## moly disulfide (MoS₂) in R3m, rhombohedral, constrained to the MoSe₂ lattice
optB88-vdW results
theoretical lowest direct band-gap energy E_dir: 1.248 eV

## Ti₂Nb₃MoN₆ in Cm, monoclinic
DFT (r2SCAN) results
DOS near E_F (about ±0.4 eV): 0.406 states/eV per atom